| Formula | System | Theory | Remark | Result |
|---|---|---|---|---|
| AlP (F-43m) with Cd replacing 3.12% of the Al atoms (7.6×10²⁰ cm⁻³) | periodic array of neutral dopants, at the undoped r2SCAN lattice, no spin-orbit coupling | r2SCAN | the same calculation in HSE06 missed its lab check | optical effective mass (undoped host with as many holes in rigid bands) 0.642 m_e; unscreened plasma energy (undoped host with as many holes in rigid bands) 1.28 eV |
| 2H-MoSe2:Br (P63/mmc, [Br] = 6.7×10²⁰ cm⁻³, 2.08% of Se sites) | bulk layered crystal, periodic array of neutral dopants, at the undoped r2SCAN+rVV10 lattice, no spin-orbit coupling | LAK on r2SCAN+rVV10 geometries | the same calculation in HSE06 missed its lab check; the sampled k-points may miss some valleys | optical effective mass (undoped host with as many electrons in jellium) 0.679 m_e; unscreened plasma energy (undoped host with as many electrons in jellium) 1.17 eV |
| AlP (F-43m) with C replacing 3.12% of the P atoms (7.6×10²⁰ cm⁻³) | periodic array of neutral dopants, at the undoped r2SCAN lattice, no spin-orbit coupling | TASK on r2SCAN geometries | the same calculation in HSE06 missed its lab check | optical effective mass (undoped host with as many holes in rigid bands) 0.631 m_e; unscreened plasma energy (undoped host with as many holes in rigid bands) 1.29 eV |
| Si3Ge (P-4m2) with In on 0.521% of the Si sites (1.9×10²⁰ cm⁻³) | ordered alloy, periodic array of neutral dopants, site beside 2 Si and 2 Ge, at the undoped r2SCAN lattice, site symmetry mm2, no spin-orbit coupling | LAK on r2SCAN geometries | the same calculation in HSE06 missed its lab check; another form is close in energy, and other methods may prefer it | optical effective mass (undoped host with as many holes in rigid bands) 0.328 m_e; unscreened plasma energy (undoped host with as many holes in rigid bands) 0.890 eV |
| GaP (F-43m) with S on 1.56% of the P sites (3.9×10²⁰ cm⁻³) | periodic array of neutral dopants, at the undoped r2SCAN lattice, no spin-orbit coupling | r2SCAN | the same calculation in HSE06 missed its lab check; the sampled k-points may miss some valleys | optical effective mass (undoped host with as many electrons in jellium) 0.396 m_e; unscreened plasma energy (undoped host with as many electrons in jellium) 1.16 eV |
| InAlP2 (P-4m2) with C replacing 1.56% of the P atoms, i.e. 3.4×10²⁰ C atoms per cm³ | ordered alloy, periodic array of neutral dopants, at the undoped r2SCAN lattice, no spin-orbit coupling | TASK on r2SCAN geometries | the same calculation in HSE06 missed its lab check | optical effective mass (undoped host with as many holes in jellium) 0.581 m_e; unscreened plasma energy (undoped host with as many holes in jellium) 0.898 eV |
| C-substituted BAs (F-43m, As-site dopant fraction 6.25%, dopant concentration 2.3×10²¹ cm⁻³) | periodic array of neutral dopants, at the undoped r2SCAN lattice, no spin-orbit coupling | TASK on r2SCAN geometries | the same calculation in HSE06 missed its lab check | optical effective mass (undoped host with as many holes in rigid bands) 0.342 m_e; unscreened plasma energy (undoped host with as many holes in rigid bands) 3.03 eV |
| bismuth-doped Si3Ge (P-4m2) containing 1.9×10²⁰ cm⁻³ of substitutional Bi_Ge (1.56% of that sublattice) | ordered alloy, periodic array of neutral dopants, at the undoped r2SCAN lattice, no spin-orbit coupling | r2SCAN | the same calculation in HSE06 missed its lab check | optical effective mass (undoped host with as many electrons in rigid bands) 0.450 m_e; unscreened plasma energy (undoped host with as many electrons in rigid bands) 0.759 eV |
| SiGe (F-43m) with Zn on 1.56% of the Ge sites (3.7×10²⁰ cm⁻³) | ordered alloy, periodic array of neutral dopants, at the undoped r2SCAN lattice, no spin-orbit coupling | LAK on r2SCAN geometries | the same calculation in HSE06 missed its lab check | optical effective mass (undoped host with as many holes in rigid bands) 0.334 m_e; unscreened plasma energy (undoped host with as many holes in rigid bands) 1.74 eV |
| antimony-doped Si3Ge (P-4m2) containing 1.9×10²⁰ cm⁻³ of substitutional Sb_Ge (1.56% of that sublattice) | ordered alloy, periodic array of neutral dopants, at the undoped r2SCAN lattice, no spin-orbit coupling | TASK on r2SCAN geometries | the same calculation in HSE06 missed its lab check | optical effective mass (undoped host with as many electrons in rigid bands) 0.446 m_e; unscreened plasma energy (undoped host with as many electrons in rigid bands) 0.763 eV |
| BP (F-43m) with C replacing 1.56% of the P atoms (6.7×10²⁰ cm⁻³) | periodic array of neutral dopants, at the undoped r2SCAN lattice, no spin-orbit coupling | r2SCAN | the same calculation in HSE06 missed its lab check | optical effective mass (undoped host with as many holes in rigid bands) 0.394 m_e; unscreened plasma energy (undoped host with as many holes in rigid bands) 1.53 eV |
| GaP (F-43m) with Sn on 6.25% of the Ga sites (1.5×10²¹ cm⁻³) | periodic array of neutral dopants, at the undoped r2SCAN lattice, no spin-orbit coupling | LAK on r2SCAN geometries | the same calculation in HSE06 missed its lab check | optical effective mass (undoped host with as many electrons in rigid bands) 0.431 m_e; unscreened plasma energy (undoped host with as many electrons in rigid bands) 2.22 eV |
| Zn-substituted AlAs (F-43m, Al-site dopant fraction 6.25%, dopant concentration 1.4×10²¹ cm⁻³) | periodic array of neutral dopants, at the undoped r2SCAN lattice, no spin-orbit coupling | TASK on r2SCAN geometries | the same calculation in HSE06 missed its lab check | optical effective mass (undoped host with as many holes in rigid bands) 0.575 m_e; unscreened plasma energy (undoped host with as many holes in rigid bands) 1.81 eV |
| Be-doped Si (Fd-3m, 3.12 at.% substitutional Be, 1.5×10²¹ cm⁻³) | periodic array of neutral dopants, at the undoped r2SCAN lattice, no spin-orbit coupling | LAK on r2SCAN geometries | the same calculation in HSE06 missed its lab check | optical effective mass (undoped host with as many holes in rigid bands) 0.451 m_e; unscreened plasma energy (undoped host with as many holes in rigid bands) 3.08 eV |